* hydroxylated (-111) surface of monoclinic ZrO2 with 4.5 bridging OH groups per nm², surface O atom (bonded to H and 2 Zr; donating an H bond to Cl; 0.3 Å below the adsorbate-free surface's top heavy atom) beside intact adsorbed BCl3, adsorption density 0.75 nm⁻²: r2SCAN+rVV10 (remark: a bond of the surface opens) interatomic distance between bonded O and H atoms 0.96 Å, shortest O–Zr bond length 2.18 Å, longest O–Zr bond length 2.30 Å, H···acceptor distance of the hydrogen bond donated to Cl 2.30 Å
* OH-terminated bixbyite In2O3(111) with a bridging OH density of 3.4 nm⁻², surface O atom (bonded to H and 3 In; 0.8 Å below the adsorbate-free surface's top heavy atom) beside reacted acetic acid (split into C2H3O2 (on In) and H (on O)), adsorption density 0.56 nm⁻²: r2SCAN+rVV10 (remark: other products may be lower) interatomic distance between bonded O and H atoms 0.97 Å, shortest O–In bond length 2.25 Å, longest O–In bond length 2.31 Å
* Ir(111), with a quarter layer of O in fcc hollows (2×2), O atom (bonded to H and C, and to Ir of the surface; donating an H bond to O) of intact adsorbed tBuOH, coverage 0.98 per nm²: r2SCAN+rVV10 interatomic distance between bonded O and H atoms 0.97 Å, interatomic distance between bonded O and C atoms 1.48 Å, O–Ir bond length to the surface 2.22 Å, H···acceptor distance of the hydrogen bond donated to O 2.03 Å, height above the topmost non-hydrogen atom of the adsorbate-free surface 1.0 Å